Hg2ZnCo3Zr3 in Amm2; HSE06 hybrid DFT; density of states within about 0.4 eV of the Fermi level 0.467 states/eV per atom; spin polarisation near the Fermi level 8.60 %; largest spin moment on one atom 1.904 μB
Al9Mg5 in R-3m, substitutional Zn on the Al site (site 1 of 3), 1-in-36 replacement; optB86b-vdW; density of states within about 0.4 eV of the Fermi level 0.414 states/eV per atom
VMo3Te2Se6 in Pm; rev-vdW-DF2; density of states within about 0.4 eV of the Fermi level 0.438 states/eV per atom
BiIn3Au3Sb2 in P3m1, substitutional Pt on the Au site (next to 4 In and 4 Sb), 1-in-12 replacement; r2SCAN meta-GGA (remark: doubtful); density of states within about 0.4 eV of the Fermi level 0.401 states/eV per atom
CV2 in P-3m1, substitutional Sb on the vanadium site, 1-in-18 replacement; MN15-L; density of states within about 0.4 eV of the Fermi level 0.445 states/eV per atom
Zn4Ag in C2/m, neutral vacant Ag site, supercell of 30 atoms; HSE06 hybrid DFT; density of states within about 0.4 eV of the Fermi level 0.235 states/eV per atom
Rh2Si in Pnma, substitutional Ga on the Si site, 1-in-8 replacement; r2SCAN meta-GGA; density of states within about 0.4 eV of the Fermi level 0.640 states/eV per atom
RhFeSe2 in P-4m2; rVV10; density of states within about 0.4 eV of the Fermi level 0.671 states/eV per atom; shear modulus (Hill average) 24.91 GPa; Young's modulus (Hill average) 63.27 GPa; elastic constant C11 121.6 GPa; elastic constant C12 62.02 GPa; elastic constant C13 22.45 GPa
AlB2-type ZrB2 in P6/mmm, V substituting for Zr, 1 in 8; HSEsol; density of states within about 0.4 eV of the Fermi level 0.140 states/eV per atom
NiNb3S6 in P6322; BEEF-vdW; density of states within about 0.4 eV of the Fermi level 0.522 states/eV per atom; spin polarisation near the Fermi level 1.82 %; largest spin moment on one atom 0.879 μB
Ag2YbSi2 in I4/mmm, substitutional Pb on the Ag site, 1-in-10 replacement; DFT (PBEsol) (remark: doubtful: the average over energy may be far from the value at the Fermi level itself, and can even change the other way); density of states within about 0.4 eV of the Fermi level 2.233 states/eV per atom
Cu2Rh3Y in P6/mmm, neutral vacant Y site, supercell of 36 atoms; r2SCAN+rVV10; density of states within about 0.4 eV of the Fermi level 0.975 states/eV per atom